Calculated properties

r²SCAN run on near-interface O vacancy in polar-face SiO2/4H-SiC interface model 3, 1.1 Å into a-SiO2 from interface 1, SiO2/4H-SiC(0001) (Si face), 2 Si neighbors (remark: one site in one model; the same calculation in HSE06 missed its lab check) finished: transition level above valence band of 4H-SiC (+2/0) = 0.22 eV